First-principles data

## FePt4Rh5 [#123]
PBEsol results
remark: not the ground state
unit-cell edge length a: 2.705 Å
cell length c: 18.97 Å

## Se5SnTe5Zr4 [#156], neutral Sn-on-Te antisite defect (Sn_Te) (site 4 of 5), supercell of 45 atoms
rVV10 results
density of states N(E) averaged over approximately E_F ± 0.4 eV: 0.436 states/eV per atom

## BaCuZn2 [R3m]
r2SCAN results
volume per atom: 23.5 Å3/atom

## Cu2Ga2S3Te [#5]
r2SCAN results
formation enthalpy: -0.59 eV per atom

## ordered Hg0.5Zn0.5Te [#122], (110) surface plane, 6.7 Å thick film
r2SCAN results
γ_surf: 0.25 J/m^2

## AuCd-type MoPt, (110) surface plane, 8.1 Å thick film
rMS-RPBEl results
work function φ: 4.36 eV

## Cd3Hg2S7Zn2 [#160]
r2SCAN results
unit-cell edge length a: 4.052 Å
cell length c: 70.42 Å

## Ni4O8Zn [#166], Co replacing Ni (Co_Ni) (site 1 of 2), 1 out of 8
r2SCAN results
remark: not the ground state
density of states N(E) averaged over approximately E_F ± 0.4 eV: 0.391 states/eV per atom
near-E_F spin polarization: 45.38 %
total spin moment m_s of the cell: 2.932 μB
maximum site-projected spin moment: 1.660 μB

## Al4NP3 [#160], (11-20) surface plane, 5.5 Å thick film
HSE06 results
calculated bandgap energy: 1.30 eV

## Sc2Pt5Zn [Pbam], (100) surface, 8.3 Å film
WC results
remark: doubtful: it includes the strain energy of another functional's geometry
γ_surf: 2.35 J/m^2

## LaYCu2Si2, (11-20) film, about 8 Å thick (on the ordered crystal's own axes), with Ni for the outermost Cu
PBEsol results
work function φ: 3.55 eV

## Ca5ZnIn4 [P4/mmm], (110) surface, 10.7 Å film
r2SCAN results
calculated bandgap energy: 0.00 eV

## Cu2Yb [#194], Mn replacing Cu (Mn_Cu) (site 1 of 2), 1 out of 24
SevenNet-0 (machine-learned potential) results
substitution energy: 1.04 eV

## lithium niobite (LiNbO2), Sb replacing Li (Sb_Li), 1 out of 8
PBEsol results
remark: doubtful
calculated max. energy gap near E_F: 0.775 eV

## BaRuIrGe2 [I-4m2], neutral Ge vacancy, 25-atom cell
r2SCAN results
average displacement of first-nearest-neighbor atoms away from the defect site: -0.084 Å
maximum change in position of a host atom: 0.252 Å

## TiMo3S6Se2 [Pmm2], neutral Se vacancy, 48-atom cell, from the pure elements
HSE06+D3(BJ) results
remark: doubtful: it includes the strain energy of another functional's geometry
ΔE_f: 3.58 eV

## aluminate sodalite Al6O12SSr4, Sn replacing Al (Sn_Al), 1 out of 12
LDA results
remark: doubtful: it includes the strain energy of another functional's geometry
substitution energy: 5.99 eV

## B6MgSc2 [#191]
PET-OMat-S (machine-learned potential) results
minimum optical phonon frequency ω_min at the Γ point (imaginary modes negative): 259.3 cm^-1

## Cd2MgS4Zn [#82], neutral Zn-on-Cd antisite defect (Zn_Cd) (site 2 of 2), supercell of 32 atoms
HSE06 results
calculated max. energy gap near E_F: 2.932 eV
calculated E_LUMO − E_HOMO: 2.932 eV

## CrCo2 [Cmcm], (010) surface, 6.4 Å film
r2SCAN results
remark: doubtful
work function φ: 4.90 eV

## BCoRh2Sc [#123]
PBEsol+DMFT results
largest screened d-shell local moment in the paramagnetic phase: 0.701 μB
largest instantaneous d-shell moment m_inst: 1.504 μB

## CdEuPb [#186], (11-20) surface plane, 5.0 Å thick film
PBEsol results
average distance from each atom to its closest neighbor: 3.029 Å
separation of the film's two opposite outermost atomic planes: 2.690 Å
minimum distance between any two atoms: 3.001 Å

## Al3ScTe6 [#146]
r2SCAN results
harmonic mean of the directional hole effective masses: 0.327 m₀
Voigt–Reuss–Hill shear modulus: 22.28 GPa
E_VRH: 56.61 GPa
E_mix (ref. Sc2Te3 and Al2Te3, both R-3): 31.11 meV atom⁻¹
Poisson's ratio (Voigt–Reuss–Hill average): 0.270
isotropic aggregate V_P: 3.669 km/s

## Al2BP2As [I-4m2]
PBEsol+D3 results
conduction-band effective mass: 0.32 m₀